Computed values

* TiSn2S6, nanosheet: DFT (LDA) ionization energy 6.5 eV